## *CH₃OH → *CH₂OH + *H on CH₂CHCH₂*-precovered Mo(110), 2.7 CH₂CHCH₂* nm⁻², 1.12 nm² of surface per periodic cell
harmonic transition-state theory on rev-vdW-DF2 results
remark: this method missed its lab check on clean surfaces' barriers; any barrier to entering the layer is left out
log10 of the reactive sticking coefficient at 300 °C, neglecting site blocking by the layer: -3.9

## reaction N2H4* → 2 NH2* on Ru(0001) precovered with 0.6 cymene per nm², 1.59 nm² cell, cymene: p-cymene
harmonic transition-state theory on r²SCAN+rVV10//rev-vdW-DF2 results
remark: the same calculation in rev-vdW-DF2 missed its lab check on clean surfaces' barriers; any barrier to entering the layer is left out
log10 of the reactive sticking coefficient at 300 °C, neglecting site blocking by the layer: 0.0

## reaction Rh(acac)3* → Rh(CH3C(O)CHC(CH2)O)(acac)2* + H* on Rh(111) precovered with 7.6 H per nm², 1.57 nm² cell, acac: acetylacetonate
harmonic transition-state theory on RPBE//rev-vdW-DF2 results
remark: any barrier to entering the layer is left out; may be too fast, as any rise to the separated fragments isn't counted
log10 of the reactive sticking coefficient at 300 °C, neglecting site blocking by the layer: -31.8